Within ωB97M-V//r²SCAN+rVV10, the etch reaction ZnF2(s) + 2 Hdmae(g) → Zn(dmae)2(g) + 2 HF(g) (dmae = 2-dimethylaminoethoxide) of bulk ZnF2 (P42/mnm) (remark: only r2SCAN+rVV10 has a lab check's verdict) is found to have an overall reaction energy per atom removed of 2.37 eV.